Calculated properties

BLYP predicts that the (10-10) surface of MgYZn (P-62m) (19.3 Å film) has a work function of 2.82 eV. r2SCAN predicts that Fe4Co3 (0001) (R-3m) (5.7-Å-thick slab) (remark: doubtful) has a work function of 4.13 eV. r2SCAN+D3(BJ) predicts that tetragonal CePdAl3 (100) (4.3-Å-thick slab) has a work function of 4.21 eV. vdW-DF-cx predicts that In2ZrTe3 (010) (C2/m) (6.4-Å-thick slab) has a work function of 4.46 eV. r2SCAN predicts that Rh2Co4Pt (11-20) (R3m) (6.5-Å-thick slab) has a work function of 4.55 eV. HSE06 predicts that Pd5Te (010) (C2/m) (7.9-Å-thick slab) has a work function of 4.48 eV. r2SCAN gives ZrTaW2C4 (100) (P2_1/m) (11.9-Å-thick slab) a work function of 4.81 eV. HSE06 gives RhCu2Al3 (110) (P4/mmm) (10.7-Å-thick slab) a work function of 4.74 eV. HSE06 predicts that MnCu4In (10-10) (P6_3mc) (8.4-Å-thick slab) has a work function of 4.32 eV. r2SCAN predicts that the (10-10) surface of Nb2Ru (P-3m1) (3.9 Å film) has a work function of 3.96 eV. HSE06 gives Zr2CoS4 (010) (Cm) (5.4-Å-thick slab) (remark: doubtful) a work function of 4.17 eV. PBEsol gives the (010) surface of ZrCoSi (P21/m) (3.8 Å film) (remark: doubtful) a work function of 3.35 eV. PBEsol gives a (001) film of Pd2Au5Ag2 (about 8 Å thick (on the ordered crystal's own axes)) a work function of 4.92 eV. PBEsol predicts that Sc3Zn7Ga2 (100) (C2/m) (4.2-Å-thick slab) has a work function of 3.95 eV. HSE06 predicts that Co5Si (110) (P4/mmm) (3.6-Å-thick slab) (remark: doubtful: the cells may be in different spin or electronic states, so their differences needn't come from the stated change) has a work function of 4.29 eV. HSEsol predicts that Zr4C2TeSe (11-20) (P-6m2) (5.2-Å-thick slab) has a work function of 3.73 eV. HSE06 predicts that the (110) surface of Y3ScAl4 (P4/mmm) (7.4 Å film) has a work function of 3.74 eV. HSE06 predicts that the (10-11) surface of hcp Al (P63/mmc) (15.3 Å film) has a work function of 4.23 eV. Experimentally, Al (Fm-3m) has a work function of 4.24 eV (298 K, contact potential difference). r2SCAN gives Sc2NiIn2Sn4 (100) (Cmmm) (8.5-Å-thick slab) a work function of 4.26 eV. PBEsol predicts that Sr2MgNiIn6 (10-10) (P-3m1) (6.0-Å-thick slab) has a work function of 3.47 eV. PBEsol predicts that a neutral vacant B site (Va_B) in a sheet of BSe (calculated in a cell of 36 atoms) (remark: doubtful) has a work function of 5.11 eV. optPBE-vdW gives a film, in (11-20) orientation, of In2CoNiSb2 (parent-cubic {110} orientation, thickness of about 9 Å, with replacement of the outermost cobalt by gold) (remark: doubtful) a work function of 4.43 eV. r2SCAN gives Li4CuNBr2 (100) (Immm) (5.5-Å-thick slab) a work function of 3.52 eV. r2SCAN gives the (100) surface of Pt5Cu2Ga (Pbam) (5.4 Å film) a work function of 5.09 eV. LDA gives a film, in (100) orientation, of NbNiAs (~9 Å thick, outermost As replaced by Sb) a work function of 4.72 eV. optB86b-vdW gives the (001) surface of Ni2B (Pnma) (9.3 Å film) a work function of 5.02 eV. TASK gives ScIrGa (10-10) (P-62m) (6.1-Å-thick slab) (remark: doubtful) a work function of 3.11 eV. PBEsol predicts that a film, in (100) orientation, of Sc4Ga2O (thickness ≈ 8 Å, indices referred to the ordered cell) has a work function of 3.13 eV. PBEsol predicts that CsUAuTe3 (110) (Cmcm) (8.4-Å-thick slab) has a work function of 3.83 eV. SCAN+rVV10 gives TiVSn (001) (I4/mmm) (21.4-Å-thick slab) a work function of 4.22 eV. PBEsol gives a film, in (001) orientation, of Hf2Pd2Au (thickness ≈ 10 Å, indices referred to the ordered cell) a work function of 4.29 eV. LDA gives the (001) surface of TaNb2Ge6 (C222) (20.2 Å film) a work function of 4.54 eV.